DFT-PBE run on Ir11Ni (No. 187), at 2 GPa finished: a-axis length = 2.731 Å, length of lattice vector c = 26.42 Å, theoretical density = 21.15 g/cc, average nearest-neighbor distance = 2.693 Å, distance from iridium to the closest atom in its first coordination shell = 2.589 Å, distance from iridium to the furthest atom in its first coordination sphere = 2.739 Å
DFT-PBE run on MgO6ReSr2 (No. 225) finished: a-axis length = 7.957 Å, theoretical density = 6.351 g/cc, average nearest-neighbor distance = 2.115 Å, distance from rhenium to the closest atom in its first coordination shell = 1.924 Å, distance from rhenium to the furthest atom in its first coordination sphere = 1.924 Å
PBE+D3(BJ) run on AlB3N4 (P-6m2) finished: a-axis length = 2.704 Å, theoretical density = 2.232 g/cc, average nearest-neighbor distance = 1.561 Å
DFT-PBE run on AlGaInO6Sc (No. 8), at 7.5 GPa finished: a-axis length = 12.64 Å, unit-cell parameter b = 3.180 Å, length of lattice vector c = 5.967 Å, theoretical density = 5.047 g/cc, average nearest-neighbor distance = 1.890 Å, distance from oxygen to the closest atom in its first coordination shell = 1.796 Å
DFT (LDA) run on cubic BaZrO3 (Pm-3m), +1.6% uniaxial strain along [111] finished: a-axis length = 4.171 Å, theoretical density = 6.330 g/cc, average nearest-neighbor distance = 2.254 Å, distance from zirconium to the closest atom in its first coordination shell = 2.085 Å, distance from zirconium to the furthest atom in its first coordination sphere = 2.085 Å, average Poisson strain = -0.444 % [observed: unstrained BaZrO3 (Pm-3m): a = 4.19 Å; unstrained BaZrO3 (cubic, Pm-3m): density = 6.26 g/cm³ (theoretical (X-ray) density)]
PBE+D3(BJ) run on Al3B5N8 (Pm), at 2 GPa finished: a-axis length = 4.731 Å, unit-cell parameter b = 2.661 Å, length of lattice vector c = 11.73 Å, theoretical density = 2.779 g/cc, average nearest-neighbor distance = 1.525 Å, distance from nitrogen to the closest atom in its first coordination shell = 1.379 Å
DFT-PBEsol run on S2Se2Sn5Te (No. 44), biaxially strained by -1.5% in the (010) plane finished: a-axis length = 4.127 Å, unit-cell parameter b = 5.977 Å, length of lattice vector c = 20.68 Å, theoretical density = 6.141 g/cc, average nearest-neighbor distance = 2.882 Å, distance from tin to the closest atom in its first coordination shell = 2.827 Å
DFT-PBE run on V9Mn3B8 (P2/m) finished: a-axis length = 5.614 Å, unit-cell parameter b = 3.017 Å, length of lattice vector c = 11.22 Å, conventional unit-cell parameter β = 90.00 degrees